| formula | symmetry | case | method | remark | result |
|---|---|---|---|---|---|
| NbRhAu | No. 107 | (110) facet, 9.5 Å film | GGA-PBEsol | - | density of states within about 0.2 eV of the Fermi level 0.606 states/eV per atom |
| SrAl$_{2}$H$_{2}$ | No. 164 | (11$\bar{2}$0) facet, 9.0 Å film | r²SCAN | - | density of states within about 0.2 eV of the Fermi level 0.371 states/eV per atom |
| MgZrPd2 | Fm-3m | (110) surface, 4.6 Å film | HSE | - | density of states within about 0.2 eV of the Fermi level 0.510 states/eV per atom |
| Pt$_{4}$AgZn$_{5}$ | No. 123 | - | r2SCAN+SOC | - | density of states within about 0.2 eV of the Fermi level 0.227 states/eV per atom |
| TiAl3 | - | (111) film, about 9 Å thick | r²SCAN | - | density of states within about 0.2 eV of the Fermi level 0.373 states/eV per atom |
| Ca$_{5}$LaN$_{4}$ | No. 12 | - | vdW-DF3-opt1 | - | density of states within about 0.2 eV of the Fermi level 0.236 states/eV per atom |
| IrSn$_{4}$ | No. 125 | (100) facet, 6.3 Å film | LDA | - | density of states within about 0.2 eV of the Fermi level 0.541 states/eV per atom |
| Rh8Pt | I4/mmm | (110) surface, 11.4 Å film | LDA | - | density of states within about 0.2 eV of the Fermi level 1.518 states/eV per atom |
| HfTa2Ge2 | P4/mbm | (100) surface, 13.9 Å film | r²SCAN | - | density of states within about 0.2 eV of the Fermi level 0.528 states/eV per atom |
| Mg$_{3}$Pd | - | film with its surfaces parallel to the (11$\bar{2}$0) planes, about 12 Å thick, with Cd for the outermost Mg | HSE | - | density of states within about 0.2 eV of the Fermi level 0.423 states/eV per atom |
| CaZr$_{4}$Zn$_{5}$ | No. 123 | (101) facet, 9.9 Å film | GGA-PBEsol | - | density of states within about 0.2 eV of the Fermi level 0.947 states/eV per atom |
| U$_{2}$BiN$_{2}$ | No. 139 | - | LDA | - | density of states within about 0.2 eV of the Fermi level 1.805 states/eV per atom; spin polarisation near the Fermi level 96.27 %; largest spin moment on one atom 1.171 μB |
| Zn$_{4}$Al$_{3}$ | No. 176 | (0001) facet, 11.5 Å film | HLE17 | doubtful | density of states within about 0.2 eV of the Fermi level 0.363 states/eV per atom |
| YSc$_{2}$CuAl$_{3}$Ge$_{2}$ | No. 38 | - | r²SCAN | - | density of states within about 0.2 eV of the Fermi level 0.445 states/eV per atom |
| Ti$_{5}$Ru$_{4}$Al | No. 123 | - | GGA-PBEsol | - | density of states within about 0.2 eV of the Fermi level 0.496 states/eV per atom; shear modulus (Hill average) 98.28 GPa; Young's modulus (Hill average) 253.0 GPa; elastic constant C11 378.0 GPa; elastic constant C12 111.2 GPa; elastic constant C13 140.8 GPa |
| Au$_{3}$Ga$_{2}$Al | - | film with its surfaces parallel to the (001) planes, about 10 Å thick ({001} on the underlying tetragonal axes), with Pt for the outermost Au | GGA-PBEsol | - | density of states within about 0.2 eV of the Fermi level 0.342 states/eV per atom |